[r2SCAN+SOC] Ag₃Br₂Cl₂ (P1̄, no. 2): density of electronic states g(E) within roughly 0.2 eV on either side of the Fermi level = 0.302 states/eV per atom
[MS0] CaSn2 (R-3m): density of electronic states g(E) within roughly 0.2 eV on either side of the Fermi level = 0.181 states/eV per atom, ⟨v_F⟩ = 4.531 10⁵ m/s
[HSE06] BaPdInSn2 (I4mm), (100) surface, 7.3 Å film (remark: doubtful): density of electronic states g(E) within roughly 0.2 eV on either side of the Fermi level = 0.397 states/eV per atom
[r2SCAN] Ni₃Sn₂ (R3̄m, no. 166), (101̄1) slab, 4.4 Å thick film: density of electronic states g(E) within roughly 0.2 eV on either side of the Fermi level = 1.039 states/eV per atom
[PBEsol] Ce₂Pd₂In (P4/mbm, no. 127): density of electronic states g(E) within roughly 0.2 eV on either side of the Fermi level = 2.353 states/eV per atom, maximum spin magnetic moment on a single atom = 0.238 μ_B
[r2SCAN] AgAl (P21/m), (001) surface, 19.9 Å film: density of electronic states g(E) within roughly 0.2 eV on either side of the Fermi level = 0.242 states/eV per atom
[HSEsol+SOC] TaPt2Ni (Pmmn), (100) surface, 8.8 Å film: density of electronic states g(E) within roughly 0.2 eV on either side of the Fermi level = 0.452 states/eV per atom
[SG4] Ni2AuSn4 (R-3m), (10-11) surface, 10.9 Å film: density of electronic states g(E) within roughly 0.2 eV on either side of the Fermi level = 0.381 states/eV per atom
[r2SCAN] Sc₂Ni₆B (Fm3̄m, no. 225), (111) slab, 8.6 Å thick film: density of electronic states g(E) within roughly 0.2 eV on either side of the Fermi level = 0.340 states/eV per atom
[LDA] MoReS₃Se (P2/m, no. 10), freestanding sheet, thickness 1 layer: density of electronic states g(E) within roughly 0.2 eV on either side of the Fermi level = 0.525 states/eV per atom
[HSE03] Y₅P₄S, (100) surface slab, ≈9-Å-thick layer, film plane {310} in the underlying cubic frame: density of electronic states g(E) within roughly 0.2 eV on either side of the Fermi level = 0.208 states/eV per atom
[HSE06] WPt₂, (010) surface slab, thickness t ≈ 8 Å: density of electronic states g(E) within roughly 0.2 eV on either side of the Fermi level = 0.632 states/eV per atom
[HSEsol+SOC] MgAuCu₂ (I4/mmm, no. 139), (100) slab, 3.9 Å thick film: density of electronic states g(E) within roughly 0.2 eV on either side of the Fermi level = 0.371 states/eV per atom
[PBEsol] Ti6Al2C (Fm-3m), (111) surface, 9.4 Å film: density of electronic states g(E) within roughly 0.2 eV on either side of the Fermi level = 1.300 states/eV per atom, spin polarization P close to the Fermi level = 18.35 %, maximum spin magnetic moment on a single atom = 0.334 μ_B
[PBEsol] BaIn₃Bi (I4mm, no. 107), (100) slab, 9.8 Å thick film (remark: doubtful: the cells may differ in a second way, such as a distortion that only some of them made, so their differences needn't come from the stated change): density of electronic states g(E) within roughly 0.2 eV on either side of the Fermi level = 0.452 states/eV per atom
[PBEsol] HfMoN₂ (P6̄m2, no. 187), (112̄0) slab, 8.8 Å thick film: density of electronic states g(E) within roughly 0.2 eV on either side of the Fermi level = 0.452 states/eV per atom
[PBEsol] YCoGa (P-62m): density of electronic states g(E) within roughly 0.2 eV on either side of the Fermi level = 0.840 states/eV per atom, Hill shear modulus = 39.84 GPa, Young's modulus (Voigt–Reuss–Hill average) = 106.7 GPa, elastic stiffness constant C11 = 156.7 GPa, elastic stiffness constant C12 = 74.96 GPa, elastic stiffness constant C13 = 98.23 GPa
[HSE06] Y₃Cu₂ (Cmmm, no. 65), (100) slab, 4.4 Å thick film: density of electronic states g(E) within roughly 0.2 eV on either side of the Fermi level = 0.733 states/eV per atom
[HSE06] Fe₄Ge (I4/m, no. 87): density of electronic states g(E) within roughly 0.2 eV on either side of the Fermi level = 0.412 states/eV per atom, spin polarization P close to the Fermi level = -44.25 %, maximum spin magnetic moment on a single atom = 2.874 μ_B
[v2-sregTM] Ta₅Nb₂ (I4/mmm, no. 139), (001) slab, 11.5 Å thick film: density of electronic states g(E) within roughly 0.2 eV on either side of the Fermi level = 1.132 states/eV per atom
[HSE06] PdSnSe₂ (R3̄m, no. 166), (112̄0) slab, 7.9 Å thick film: density of electronic states g(E) within roughly 0.2 eV on either side of the Fermi level = 0.380 states/eV per atom
[LDA] TiPt₂ (Immm, no. 71), (010) slab, 5.7 Å thick film: density of electronic states g(E) within roughly 0.2 eV on either side of the Fermi level = 1.001 states/eV per atom
[r2SCAN+rVV10] Ni₂InGa₂ (P3̄m1, no. 164), (101̄0) slab, 11.0 Å thick film: density of electronic states g(E) within roughly 0.2 eV on either side of the Fermi level = 0.431 states/eV per atom
[PBEsol] ordered Mg₀.₅Zn₀.₅Sc (P4mm, no. 99), (110) slab, 6.6 Å thick film: density of electronic states g(E) within roughly 0.2 eV on either side of the Fermi level = 1.165 states/eV per atom